Simulation summary

Crystal	Case	Theory	Remark	Result
Si on Al's site near the interface of amorphous Al2O3 on amorphous SiO2	1.0 Å into the amorphous Al2O3 from interface 2, at a site bonded to 4 O	HISS	one site in one model; one charge is only metastable; the glass itself may hold the carrier; the same calculation in HSE06 missed its lab check	Fermi level above the amorphous Al2O3 VBM at which charge states +1 and 0 have equal formation energy 6.70 eV
As on Al's site near the interface of Al2O3 on cation-terminated In0.5Ga0.5As(001)	1.5 Å into the amorphous Al2O3 from interface 1, the upper cation-terminated (001) face of In0.5Ga0.5As against Al2O3, at a site bonded to 4 O	HSE	one site in one model; one charge is only metastable; includes a wider rearrangement of the stack; not converged with the cell's size; this method missed its lab check	Fermi level above the amorphous Al2O3 VBM at which charge states -1 and -2 have equal formation energy 3.83 eV; EC − Et (-1/-2, a-Al2O3) 1.61 eV